| compound | symmetry | system | method | remark | result |
|---|---|---|---|---|---|
| Al4Sb3As | #215 | Re atom occupying an Al lattice site, an ordered alloy, with the pure elements as reservoirs | r²SCAN+rVV10 with HSE06 band edges | not checked against measurements | formation energy with the Fermi level at midgap 3.91 eV; most stable charge state with the Fermi level at midgap 0.00 e |
| GaAl3P4 | P-43m | Mg on Al's site, an ordered alloy, with the pure elements as reservoirs | rev-vdW-DF2 with HSE06 band edges | not checked against measurements | formation energy with the Fermi level at midgap 0.76 eV; most stable charge state with the Fermi level at midgap -1 e |
| Mg3CdTe4 | P-43m | Cu on Mg's site, an ordered alloy, with the pure elements as reservoirs | HSE06 | not checked against measurements | formation energy with the Fermi level at midgap 1.95 eV; most stable charge state with the Fermi level at midgap -1 e; formation energy E_f of the defect with charge +1 for a Fermi level at the top of the valence band 2.54 eV; formation energy E_f of the defect with charge 0 for a Fermi level at the top of the valence band 2.60 eV; formation energy E_f of the defect with charge -1 for a Fermi level at the top of the valence band 3.33 eV |
| HZO | #2 | Mn atom occupying a Hf lattice site, an ordered alloy, with the pure elements as reservoirs | rev-vdW-DF2 with HSE06 band edges | not checked against measurements | formation energy with the Fermi level at midgap 6.43 eV; most stable charge state with the Fermi level at midgap -1 e |
| hexagonal germania | - | Rh atom occupying a Ge lattice site, with the pure elements as reservoirs | r²SCAN with HSE06 band edges | not checked against measurements | formation energy with the Fermi level at midgap 5.75 eV; most stable charge state with the Fermi level at midgap 0.00 e |
| GaAl7N8 | #8 | Au interstitial, an ordered alloy, with the pure elements as reservoirs | r²SCAN with HSE06 band edges | a lower state may be missing; not checked against measurements | formation energy with the Fermi level at midgap 8.24 eV; most stable charge state with the Fermi level at midgap 1 e |
| macedonite (PTO) | - | Ca atom occupying a Ti lattice site, with the pure elements as reservoirs | r²SCAN with HSE06 band edges | not converged with the cell's size; not checked against measurements | formation energy with the Fermi level at midgap 2.54 eV; most stable charge state with the Fermi level at midgap -2 e |
| rhombohedral BaTiO3 | R3m | Se on O's site, with the pure elements as reservoirs | r²SCAN with HSE06 band edges | not checked against measurements | formation energy with the Fermi level at midgap 5.72 eV; most stable charge state with the Fermi level at midgap 0.00 e |
| InAl3As4 | #215 | Sn atom occupying an Al lattice site, an ordered alloy, with the pure elements as reservoirs | HSE06 | a lower state may be missing; not checked against measurements | formation energy with the Fermi level at midgap 1.34 eV; most stable charge state with the Fermi level at midgap 1 e; formation energy E_f of the defect with charge +1 for a Fermi level at the top of the valence band 0.26 eV; formation energy E_f of the defect with charge 0 for a Fermi level at the top of the valence band 2.20 eV; formation energy E_f of the defect with charge -1 for a Fermi level at the top of the valence band 4.26 eV |
| Al7BN8 | #8 | Pt interstitial, an ordered alloy, with the pure elements as reservoirs | HSE06 | a lower state may be missing; a hybrid suits this metal reservoir poorly; not checked against measurements | formation energy with the Fermi level at midgap 3.12 eV; most stable charge state with the Fermi level at midgap 0.00 e; formation energy E_f of the defect with charge +4 for a Fermi level at the top of the valence band -0.01 eV; formation energy E_f of the defect with charge +2 for a Fermi level at the top of the valence band 1.01 eV; formation energy E_f of the defect with charge +1 for a Fermi level at the top of the valence band 1.78 eV; formation energy E_f of the defect with charge 0 for a Fermi level at the top of the valence band 3.12 eV |
| c-boron nitride | - | Pt interstitial, with the pure elements as reservoirs | rev-vdW-DF2 with HSE06 band edges | a lower state may be missing; the guest may have taken a host atom's site; not converged with the cell's size; not checked against measurements | formation energy with the Fermi level at midgap 19.04 eV; most stable charge state with the Fermi level at midgap 0.00 e |
| orthorhombic antimony sulfide | - | C atom occupying a Sb lattice site, on the 4c site with 5 S neighbours at a mean 2.70 Å, with the pure elements as reservoirs | r²SCAN+rVV10 with HSE06 band edges | not checked against measurements | formation energy with the Fermi level at midgap 2.91 eV; most stable charge state with the Fermi level at midgap 1 e |
| As2Se3 | C2/m | interstitial Al, with the pure elements as reservoirs | HSE06 | a lower state may be missing; not checked against measurements | formation energy with the Fermi level at midgap -1.05 eV; most stable charge state with the Fermi level at midgap 1 e; formation energy E_f of the defect with charge +3 for a Fermi level at the top of the valence band -2.01 eV; formation energy E_f of the defect with charge +1 for a Fermi level at the top of the valence band -1.56 eV |
| 2H-molybdenum ditelluride | - | La atom occupying a Mo lattice site, with the pure elements as reservoirs | r²SCAN+rVV10 with HSE06 band edges | not checked against measurements | formation energy with the Fermi level at midgap -0.25 eV; most stable charge state with the Fermi level at midgap -1 e |
| MgZnSe2 | #115 | As atom occupying a Zn lattice site, an ordered alloy, with the pure elements as reservoirs | r²SCAN+rVV10 with HSE06 band edges | not checked against measurements | formation energy with the Fermi level at midgap 2.81 eV; most stable charge state with the Fermi level at midgap 1 e |
| MgZn7Se8 | #216 | Ir atom occupying a Mg lattice site, an ordered alloy, with the pure elements as reservoirs | HSE06 | a hybrid suits this metal reservoir poorly; not checked against measurements | formation energy with the Fermi level at midgap 4.27 eV; most stable charge state with the Fermi level at midgap 0.00 e; formation energy E_f of the defect with charge +2 for a Fermi level at the top of the valence band 3.26 eV; formation energy E_f of the defect with charge +1 for a Fermi level at the top of the valence band 3.49 eV; formation energy E_f of the defect with charge 0 for a Fermi level at the top of the valence band 4.27 eV; formation energy E_f of the defect with charge -1 for a Fermi level at the top of the valence band 6.63 eV |